At the r2SCAN meta-GGA level, an Ag$_8$CuMg$_{15}$Ga$_7$TiS$_{32}$(101) slab (P1) shows a surface energy γ of 0.58 J m-2.
At the r2SCAN meta-GGA level, a Nb$_{36}$O$_{37}$(201) slab (Cmmm) shows a surface energy γ of 2.08 J m-2.
According to r2SCAN+D4, the (001) surface of SbO$_2$(OH) (P$\bar{1}$) has a surface energy γ of 0.29 J m-2.
In experiments on SiC (hexagonal, P63mc), the mean surface energy is 3 J/m². According to r2SCAN meta-GGA, the (01-12) surface of 15R-SiC (R3m) (remark: may be polar) has a surface energy γ of 3.35 J m-2.
According to r2SCAN+rVV10, an InGa$_3$S$_5$(10$\bar{1}$0) slab (R32) has a surface energy γ of 0.26 J m-2.
According to r2SCAN+rVV10, an In$_3$OTe(100) slab (Pm$\bar{3}$m) has a surface energy γ of 0.07 J m-2.
According to r2SCAN meta-GGA, the (331) surface of TaFeOsAl (F-43m) (no spin) (remark: may be polar) has a surface energy γ of 3.42 J m-2.
At the r2SCAN meta-GGA level, a LuHfN$_2$(10$\bar{1}$7) slab (R$\bar{3}$m) shows a surface energy γ of 2.00 J m-2.
At the r2SCAN+rVV10 level, a La$_2$AcWO$_6$Cl$_3$(20$\bar{1}$) slab (P2$_1$/m) shows a surface energy γ of 0.76 J m-2.
According to r2SCAN meta-GGA, a Ba$_3$Bi$_4$O$_{12}$(411) slab (Im$\bar{3}$m) has a surface energy γ of 0.84 J m-2.
At the r2SCAN meta-GGA level, the (131) surface of Pr2NiSn6 (Cmmm) (no spin) shows a surface energy γ of 0.84 J m-2.
According to r2SCAN+rVV10, a MgIn$_2$SnN$_4$(010) slab (Pc) has a surface energy γ of 1.55 J m-2.